Calculated properties

Crystal  System  Method  Remark  Reaction energy of the ligand's uptake [eV]
MgCl2(10-14)  reaction Mg* + CNCH3(g) → Mg(CNCH3)* at a top Mg atom (originally bonded to 5 Cl), 1.56 nm² cell  RPBE//r2SCAN+rVV10  not checked against measurements  -0.53
amorphous GaF3  reaction Ga* + F* + H(Me2amd)(g) → Ga(Me2amd)* + HF(g) (Me2amd = N,N'-dimethylacetamidinate) at a top Ga atom (originally bonded to 5 F), 1.39 nm² cell  ωB97M-V//r2SCAN+rVV10  not checked against measurements; one site of one small amorphous model  -0.79
β-PbF2(111) slab  reaction Pb* + F* + Ga(NMe2)3(g) → Pb(NMe2)* + GaF(NMe2)2(g) at a top Pb atom (originally bonded to 7 F), 1.35 nm² slab cell  ωB97M-V//r2SCAN+rVV10  not checked against measurements; may include a rearrangement of the surface  0.88
adsorbate-free m-ZrO2(-111)  reaction Zr(CH3COO)3* + CH3COOH(g) → Zr(CH3COO)4* + H* (on O) at a top Zr atom (originally bonded to 6 O), 1.33 nm² slab cell  r2SCAN+rVV10  not checked against measurements; a state may be metastable  -0.52
α-AlF3(01-12) (CN = 5 site)  reaction Al(CH3COO)* + F* + CH3COOH(g) → Al(CH3COO)2* + HF(g) at a top Al atom (originally bonded to 5 F), 1.92 nm² slab cell  HSE06-D3(BJ)//r2SCAN+rVV10  not checked against measurements; a state may be metastable  0.26
HfF4 (-111)  reaction Hf(acac)* + F* + Hacac(g) → Hf(acac)2* + HF(g) at a top Hf atom (originally bonded to 6 F), 1.78 nm² slab cell  r2SCAN+rVV10  not checked against measurements  -0.46
GaN(0001) with 3 F per 4 outermost Ga atoms  reaction Ga* + F* + C2H6(g) → Ga(C2H5)* + HF(g) at a top Ga atom (originally bonded to 3 N and 3 F), 1.40 nm² slab cell  HSE06-D3(BJ)//r2SCAN+rVV10  not checked against measurements; the polar slab has an unscreened field  0.66
LaCl3 (10-10)  reaction La(Me2amd)2* + Cl* + H(Me2amd)(g) → La(Me2amd)3* + HCl(g) (Me2amd = N,N'-dimethylacetamidinate) at a top La atom (originally bonded to 8 Cl), 1.96 nm² slab cell  RPBE//r2SCAN+rVV10  not checked against measurements; a state may be metastable  2.11
SnF4 (001)  reaction Sn(NMe2)2* + F* + HNMe2(g) → Sn(NMe2)3* + HF(g) at a top Sn atom (originally bonded to 6 F), 1.65 nm² slab cell  HSE06-D3(BJ)//r2SCAN+rVV10  not checked against measurements; a state may be metastable  0.95
ZrF4 in the amorphous phase  reaction ZrBr3* + F* + HBr(g) → ZrBr4* + HF(g) at a top Zr atom (originally bonded to 6 F), 1.39 nm² slab cell  RPBE//r2SCAN+rVV10  not checked against measurements; a state may be metastable; one site of one small amorphous model  1.72
clean (111) surface of bixbyite Y2O3  reaction YCl3(CH3CN)* + CH3CN(g) → YCl3(CH3CN)2* at a top Y atom (originally bonded to 5 O), 1.94 nm² slab cell  HSE06-D3(BJ)//r2SCAN+rVV10  not checked against measurements; a state may be metastable  -0.43